Calculated properties

| formula | symmetry | theory | result |
|---|---|---|---|
| CrNiRh2 | P4/mmm | r²SCAN | unscreened Drude plasma frequency ħω_p 6.11 eV; minimum principal-axis bare plasma energy ħω_p,min 5.78 eV; lowest plasmon excitation energy 9.24 eV; −Re(ε)/Im(ε) at a wavelength of 633 nm 0.06; absorptance averaged over the solar spectrum in the opaque limit 30 %; visible light transmittance of a 10 nm film 9 % |
| Ag2Zn5 | C2/m | r²SCAN | unscreened Drude plasma frequency ħω_p 8.24 eV; minimum principal-axis bare plasma energy ħω_p,min 7.15 eV; lowest plasmon excitation energy 10.87 eV; −Re(ε)/Im(ε) at a wavelength of 633 nm 1.0; absorptance averaged over the solar spectrum in the opaque limit 20 %; visible light transmittance of a 10 nm film 17 % |
| MoRhPt2 | I-4m2 | r²SCAN | unscreened Drude plasma frequency ħω_p 5.35 eV; minimum principal-axis bare plasma energy ħω_p,min 4.96 eV; −Re(ε)/Im(ε) at a wavelength of 633 nm 0.08; absorptance averaged over the solar spectrum in the opaque limit 31 %; visible light transmittance of a 10 nm film 7 %; width of the hyperbolic region 0.00 eV |
| Ba₂ScInO₆ | #225 | r²SCAN | unscreened Drude plasma frequency ħω_p 2.50 eV; lowest plasmon excitation energy 2.05 eV; width of the transparency window above the plasmon 4.14 eV; −Re(ε)/Im(ε) at a wavelength of 633 nm 0.84; absorptance averaged over the solar spectrum in the opaque limit 56 %; visible light transmittance of a 10 nm film 98 % |
| YPtAl₆ | #123 | r²SCAN | unscreened Drude plasma frequency ħω_p 4.27 eV; lowest plasmon excitation energy 15.70 eV; −Re(ε)/Im(ε) at a wavelength of 633 nm 0.01; absorptance averaged over the solar spectrum in the opaque limit 39 %; visible light transmittance of a 10 nm film 19 %; width of the hyperbolic region 0.00 eV |
| La2Pd4GaSb3 | P-4m2 | r²SCAN | unscreened Drude plasma frequency ħω_p 4.26 eV; minimum principal-axis bare plasma energy ħω_p,min 3.44 eV; lowest plasmon excitation energy 12.46 eV; absorptance averaged over the solar spectrum in the opaque limit 46 %; visible light transmittance of a 10 nm film 34 %; width of the hyperbolic region 0.00 eV |
| Y₂MgIn₂ | #127 | r²SCAN | unscreened Drude plasma frequency ħω_p 3.60 eV; lowest plasmon excitation energy 12.16 eV; −Re(ε)/Im(ε) at a wavelength of 633 nm 0.24; absorptance averaged over the solar spectrum in the opaque limit 44 %; visible light transmittance of a 10 nm film 36 %; width of the hyperbolic region 0.00 eV |
| HfPd₄Au₃ | #123 | r²SCAN | unscreened Drude plasma frequency ħω_p 4.00 eV; minimum principal-axis bare plasma energy ħω_p,min 3.10 eV; absorptance averaged over the solar spectrum in the opaque limit 40 %; visible light transmittance of a 10 nm film 12 %; width of the hyperbolic region 0.00 eV; ⟨ε_2^inter⟩ (800–2500 nm) 24 |
| Sr₂CaAg₃Bi₄ | #115 | r2SCAN+rVV10 | unscreened Drude plasma frequency ħω_p 3.89 eV; minimum principal-axis bare plasma energy ħω_p,min 0.98 eV; lowest plasmon excitation energy 11.16 eV; absorptance averaged over the solar spectrum in the opaque limit 53 %; visible light transmittance of a 10 nm film 27 %; width of the hyperbolic region 0.76 eV |
| ScTi2Rh3 | P4/mmm | r²SCAN | unscreened Drude plasma frequency ħω_p 4.22 eV; minimum principal-axis bare plasma energy ħω_p,min 3.88 eV; lowest plasmon excitation energy 11.56 eV; absorptance averaged over the solar spectrum in the opaque limit 44 %; visible light transmittance of a 10 nm film 29 %; width of the hyperbolic region 0.00 eV |
| Sr₂Rh₄Sn₃Ge | #115 | r²SCAN | unscreened Drude plasma frequency ħω_p 3.71 eV; minimum principal-axis bare plasma energy ħω_p,min 2.21 eV; lowest plasmon excitation energy 12.21 eV; −Re(ε)/Im(ε) at a wavelength of 633 nm 0.48; absorptance averaged over the solar spectrum in the opaque limit 37 %; visible light transmittance of a 10 nm film 37 % |
| PrSbTe | #129 | r2SCAN+rVV10 | unscreened Drude plasma frequency ħω_p 4.20 eV; minimum principal-axis bare plasma energy ħω_p,min 1.07 eV; lowest plasmon excitation energy 15.53 eV; absorptance averaged over the solar spectrum in the opaque limit 52 %; visible light transmittance of a 10 nm film 54 %; width of the hyperbolic region 0.42 eV |
| Y₂Pt₂Ga₃ | #12 | r²SCAN | unscreened Drude plasma frequency ħω_p 4.00 eV; minimum principal-axis bare plasma energy ħω_p,min 2.99 eV; lowest plasmon excitation energy 14.00 eV; −Re(ε)/Im(ε) at a wavelength of 633 nm 0.25; absorptance averaged over the solar spectrum in the opaque limit 41 %; visible light transmittance of a 10 nm film 29 % |
| Mg₂Pd₃Au₄ | #12 | r²SCAN | unscreened Drude plasma frequency ħω_p 5.82 eV; minimum principal-axis bare plasma energy ħω_p,min 5.40 eV; −Re(ε)/Im(ε) at a wavelength of 633 nm 0.51; absorptance averaged over the solar spectrum in the opaque limit 32 %; visible light transmittance of a 10 nm film 32 %; width of the hyperbolic region 0.00 eV |
| SrPt₃P | #63 | r²SCAN | unscreened Drude plasma frequency ħω_p 3.59 eV; minimum principal-axis bare plasma energy ħω_p,min 2.66 eV; lowest plasmon excitation energy 13.73 eV; absorptance averaged over the solar spectrum in the opaque limit 48 %; visible light transmittance of a 10 nm film 23 %; width of the hyperbolic region 0.00 eV |
| DyNi₁₀Si₂ | #129 | r²SCAN | unscreened Drude plasma frequency ħω_p 2.48 eV; minimum principal-axis bare plasma energy ħω_p,min 2.12 eV; lowest plasmon excitation energy 15.79 eV; −Re(ε)/Im(ε) at a wavelength of 633 nm 0.23; absorptance averaged over the solar spectrum in the opaque limit 36 %; visible light transmittance of a 10 nm film 20 % |
| TiAg₄Zn₅ | #123 | r²SCAN | unscreened Drude plasma frequency ħω_p 6.39 eV; minimum principal-axis bare plasma energy ħω_p,min 5.73 eV; lowest plasmon excitation energy 11.30 eV; −Re(ε)/Im(ε) at a wavelength of 633 nm 0.53; absorptance averaged over the solar spectrum in the opaque limit 27 %; visible light transmittance of a 10 nm film 24 % |
| TcRu3 | P63/mmc | r²SCAN | unscreened Drude plasma frequency ħω_p 6.48 eV; minimum principal-axis bare plasma energy ħω_p,min 6.12 eV; lowest plasmon excitation energy 10.79 eV; absorptance averaged over the solar spectrum in the opaque limit 30 %; visible light transmittance of a 10 nm film 5 %; width of the hyperbolic region 0.00 eV |
| La2Pd3Ga | Fmmm | r²SCAN | unscreened Drude plasma frequency ħω_p 3.34 eV; minimum principal-axis bare plasma energy ħω_p,min 3.04 eV; lowest plasmon excitation energy 10.97 eV; −Re(ε)/Im(ε) at a wavelength of 633 nm 0.19; absorptance averaged over the solar spectrum in the opaque limit 42 %; visible light transmittance of a 10 nm film 36 % |
| Fe2Ni7 | P-31m | r²SCAN | unscreened Drude plasma frequency ħω_p 6.23 eV; minimum principal-axis bare plasma energy ħω_p,min 5.95 eV; lowest plasmon excitation energy 11.74 eV; −Re(ε)/Im(ε) at a wavelength of 633 nm 0.47; absorptance averaged over the solar spectrum in the opaque limit 30 %; visible light transmittance of a 10 nm film 18 % |
| Sc₈Ge₃Te₄Se | #166 | r²SCAN | unscreened Drude plasma frequency ħω_p 3.09 eV; minimum principal-axis bare plasma energy ħω_p,min 2.70 eV; lowest plasmon excitation energy 16.61 eV; absorptance averaged over the solar spectrum in the opaque limit 59 %; visible light transmittance of a 10 nm film 38 %; width of the hyperbolic region 0.00 eV |
| Cu2Mo3Se4 | P-1 | r²SCAN | unscreened Drude plasma frequency ħω_p 0.98 eV; minimum principal-axis bare plasma energy ħω_p,min 0.64 eV; absorptance averaged over the solar spectrum in the opaque limit 62 %; visible light transmittance of a 10 nm film 30 %; ⟨ε_2^inter⟩ (800–2500 nm) 5.7 |
| TiRhZn6 | P-6m2 | r²SCAN | unscreened Drude plasma frequency ħω_p 2.46 eV; minimum principal-axis bare plasma energy ħω_p,min 2.40 eV; lowest plasmon excitation energy 14.61 eV; absorptance averaged over the solar spectrum in the opaque limit 47 %; visible light transmittance of a 10 nm film 23 %; width of the hyperbolic region 0.00 eV |
| Li₃Hg₂Tl | #123 | r²SCAN | unscreened Drude plasma frequency ħω_p 7.86 eV; minimum principal-axis bare plasma energy ħω_p,min 7.03 eV; lowest plasmon excitation energy 9.79 eV; −Re(ε)/Im(ε) at a wavelength of 633 nm 1.7; absorptance averaged over the solar spectrum in the opaque limit 16 %; visible light transmittance of a 10 nm film 28 % |